Computed values

adsorbed SiH2Cl on tetragonal WSi2(112) (Si termination, 12.1 F/nm² preadsorbed), simulation cell of 1.24 nm² in the surface plane / r²SCAN+rVV10//rev-vdW-DF2 (remark: the same calculation in rev-vdW-DF2 missed its lab check on clean surfaces; the surface itself rearranges; the layer rearranges into a higher form than its reference, and a lower one may exist; the layer has a lower arrangement that the search missed; the search may have missed a lower arrangement of the layer; may include a further rebuilding of the surface) / formation energy referenced to gas-phase SiH4, HCl and H2 -1.14 eV / adsorption energy penalty vs. the clean surface (positive = weaker binding) 0.66 eV
AlSb (F-43m), N on Sb's site, charge -1, 1 unpaired electron, no free-carrier scattering, 1e20 defects/cm³ / r²SCAN + T-matrix and Boltzmann transport (remark: this method missed its lab check on dopants that give free carriers; leaves out scattering by the defect's spin or reorientation) / lattice thermal conductivity at 300 K with defect scattering from the mass difference only 32.1 W/mK
hydroxylated α-Al2O3(0001) slab bearing 15.3 bridging OH per square nanometer of surface, band of the O-H stretch of OH bonded to two Al (the higher in wavenumber of 2 such; 2 modes per cell) at the reacting site before the step O-H* + RuCp2 → O-Ru(C5H5)* + CpH, lateral cell size 1.4 nm² / DFT (PBEsol) (remark: not checked against measurements; rough, from few k-points) / IR intensity per cell summed over both in-plane directions 9.3 km/mol
the gas-phase dissociative ionization e⁻ + TiCl3(NCO) → TiCl3 + NCO⁺ + 2 e⁻ / CCSD(T)//ωB97X-D3(BJ) (remark: not checked against measurements; some of this molecule's thresholds have a large triples correction) / 0 K thermochemical limit for the reaction 15.88 eV
bare θ-TaN(0001), ending in Ta, ordered monolayer of the phosphonic acid C6H7O3P (R-PO(OH)2 → RPO3H* + ½ H2, R = phenyl), 4.48 molecules per nm², 2 per cell / r²SCAN+rVV10 on rev-vdW-DF2 geometries (remark: not checked against measurements; the uncoated surface has a lower, rebuilt form; a packing with broken molecules is lower, so the layer may not last) / grafting energy per molecule from the vapour onto the ungrafted surface (favourable when negative) -3.72 eV
the aqueous cleavage of the Sn-O bond of SnF3-OSn(OH)3 (a cluster model of SnO2) by F⁻, 3 further explicit waters, etchant at 1 mol/L, a path on which the metal first binds the new group / ωB97M-V/SMD//B3LYP-D4 (remark: this method missed its lab check; rough, as its top isn't a saddle; the metal has fewer neighbors than in many solids, so may react far more easily than its film; the metal may hold too few waters; ωB97M-V's barriers on metals are below measured ones; forms with a further bridge, which can be much lower, were left out) / maximum Gibbs energy rise from the reactants or any minimum to a later transition state at 25 °C 79.5 kJ mol⁻¹ / log10 of the Eyring rate constant per bond (s⁻¹) at 25 °C and 1 M etchant -1.1
splitting of the Si–Si linkage of SiH3-SiH3 (a cluster representing silicon) by HF dissolved in water, 2 additional explicit water molecules, 1 M etchant, associative mechanism / ωB97M-V/SMD//B3LYP-D4 (remark: this method missed its lab check) / maximum Gibbs energy rise from the reactants or any minimum to a later transition state at 25 °C 114.6 kJ mol⁻¹ / log10 of the Eyring rate constant per bond (s⁻¹) at 25 °C and 1 M etchant -7.3 / dilute-limit log k at 25 °C (k = second-order Eyring rate constant per bond in M⁻¹ s⁻¹) -7.3
the gas-phase ligand exchange SnCl2 + SiH2I2 → SnClI + SiH2ClI / transition-state theory with Eckart tunneling on ωB97M-V//ωB97X-D3(BJ) (remark: not checked against measurements) / log10 of the high-pressure-limit rate constant (cm³ molecule⁻¹ s⁻¹) at 100 °C -20.8 / log10 of the high-pressure-limit rate constant (cm³ molecule⁻¹ s⁻¹) at 200 °C -19.7 / log10 of the high-pressure-limit rate constant (cm³ molecule⁻¹ s⁻¹) at 300 °C -18.9 / log10 of the high-pressure-limit rate constant (cm³ molecule⁻¹ s⁻¹) at 400 °C -18.3